DFT results

Task: estimate the TASK result for a regular Si–Si bond with an extra F near the interface of SiO2 on Si0.75Ge0.25(001) strained to the silicon lattice (z = 1.6 Å into Si0.75Ge0.25, with z = 0 at interface 1) (remark: one site in one model; a metastable level in HSE06; its depth differs with its charge; the same calculation in HSE06 missed its lab check).
Answer: thermodynamic charge-state transition energy (+1/0) from the valence band top of Si0.75Ge0.25 0.48 eV and thermodynamic charge-state transition energy (0/-1) from the valence band top of Si0.75Ge0.25 0.06 eV